Compound, System, Method, Remark, net charge of the most stable defect state at EF − EV = 0 in bixbyite In₂O₃ [e], Thermodynamically stable charge state q at EF = Ec of bixbyite In₂O₃ [e]
O vacancy decorated with 2 H atoms close to the a-Al₂O₃/bixbyite-In₂O₃(001) interface, "2.4 Å from interface 1, on the bixbyite In₂O₃ side", HSE, one site in one model; shallow levels aren't counted; the passivant doesn't stay bonded at the defect; a nearby site is lower; a lower state of another sort isn't counted; its depth differs with its charge, 4, 2